{"formula": "hexagonal In3Zr3Sc(0001) surface", "sg": "P63/m", "case": "12.2 Å thick", "xc": "DFT-PBEsol", "work function [eV]": 3.97}
{"formula": "tetragonal AlCu2Ta(110) surface", "sg": "P4/mmm", "case": "8.1 Å thick", "xc": "DFT-PBEsol", "surface energy [J/m²]": 2.01}
{"formula": "tetragonal Ga2AgSe4", "sg": "P-42m", "case": "neutral Se vacancy, calculated in a cell of 28 atoms", "xc": "DFT-r2SCAN", "density of states within about 0.4 eV of the Fermi level [states/eV per atom]": 0.347}
{"formula": "cubic SnCd4GeO8", "sg": "F-43m", "case": "neutral Sn vacancy, calculated in a cell of 56 atoms", "xc": "DFT-r2SCAN", "remark": "doubtful: the run may have ended in a false, metastable or unconverged electronic or spin state", "mean outward shift of the defect site's first shell of neighbours [Å]": 0.187, "largest shift of a host atom [Å]": 0.187}
{"formula": "AuNiPdTi", "case": "thin film exposing the (100) face, ~8 Å thick, outermost Au replaced by Cd", "xc": "DFT-HSE06", "calculated band gap [eV]": 0.00}
{"formula": "monoclinic Zn4CdSe2Te3(010) surface", "sg": "Cm", "case": "4.2 Å thick", "xc": "DFT-HSE06", "surface energy [J/m²]": 0.22}
{"formula": "orthorhombic VScSb(001) surface", "sg": "Pnma", "case": "12.6 Å thick", "xc": "optB88-vdW", "density of states within about 0.2 eV of the Fermi level [states/eV per atom]": 0.862}
{"formula": "rhombohedral PtU(11-20) surface", "sg": "R-3m", "case": "4.3 Å thick", "xc": "DFT-PBEsol", "net magnetic moment [μB per atom]": 1.16}
{"formula": "tetragonal Hg3SnS4", "sg": "I-42m", "case": "Cu on the Sn site, substituted fraction x = 1/4", "xc": "DFT (LDA)", "substitution energy [eV]": -0.84}
{"formula": "trigonal ZrHf4S8Te2", "sg": "P3m1", "case": "As on the S site (site 2 of 8), substituted fraction x = 1/24", "xc": "r2SCAN+D3(BJ)", "density of states within about 0.4 eV of the Fermi level [states/eV per atom]": 0.202}
{"formula": "tetragonal NiCoCaSi2(100) surface", "sg": "I-4m2", "case": "5.8 Å thick", "xc": "r2SCAN+rVV10", "density of states within about 0.2 eV of the Fermi level [states/eV per atom]": 0.567}
{"formula": "tetragonal SnCaS2", "sg": "P4/mmm", "xc": "PET-MAD-S 1.6+D3(BJ) (machine-learned potential)", "shear modulus (Hill average) [GPa]": 31.22, "Young's modulus (Hill average) [GPa]": 79.74, "elastic constant C11 [GPa]": 101.7, "elastic constant C12 [GPa]": 55.57, "elastic constant C13 [GPa]": 21.84, "elastic constant C33 [GPa]": 134.6}